DFT results

Compound, Space group, Method, V/N [Å3/atom]
BaMgC2N4, R-3m, mBEEF, 15.4